Simulation summary

bare rutile-phase SnO2(110) slab, surface area of 1.29 nm² per cell / HSE06//r2SCAN+rVV10 (remark: sensitive to the slab's thickness) / highest occupied level of the slab's upper half (relative to vacuum): -8.66 eV / lowest unoccupied level of the slab's upper half (relative to vacuum): -6.23 eV